Computed values

Formula	Space group	Method	Result
Li6RuN4	P42/nmc	r2SCAN shifted to the HSE06 gap	ordinary refractive index at 589 nm 4.11; refractive index for 589 nm light polarised parallel to the c-axis 3.40
BiCrO4	Cmmm, #65	r2SCAN+U shifted to the HSE06 gap	refractive index along the a axis at 589 nm 2.75; refractive index n along [010] at λ = 589 nm 2.53; refractive index for 589 nm light polarised parallel to the c-axis 2.58